At the GFN1-xTB (tight binding) level, ordered Si₀.₅Ge₀.₅ (No. 53) shows a min. optical phonon freq. at Γ (imag. as negative) of 65.57 cm-1. According to PBEsol, ScVSi₂ (No. 26) has a lattice constant a of 3.646 Å, a b-axis length of 5.030 Å, a unit-cell edge length c of 6.551 Å, a density of 4.203 g/cc, an average nearest-neighbor distance of 2.476 Å and a shortest bond length from V to its first coordination sphere of 2.582 Å. At the PBEsol level, Hf₂ZrCN₂ (No. 139) shows a DOS within ~0.2 eV of E_F of 0.235 states/eV per atom, a directionally averaged bare plasma frequency of 6.536 eV, a basal-plane Drude plasma energy ħω_p of 7.296 eV, a ħω_p,c of 4.656 eV, an orientationally averaged ρλ figure of merit of 10.50 10⁻¹⁶ Ω m² and a ρ_0λ within the basal plane of 8.577 10⁻¹⁶ Ω m². According to PBE+U, MgCr3O7 (R-3) has a total magnetic moment per atom of 0.55 μB per atom.